{"formula": "Zn at the Σ11 (332)[1-10] symmetric tilt grain boundary in bcc Mo", "case": "one solute atom per 0.93 nm²", "xc": "GGA-PBEsol", "remark": "the same calculation in r2SCAN missed its lab check", "lowest segregation energy, referenced to a substitutional site in bulk Mo (negative values favour segregation) [eV]": -0.51}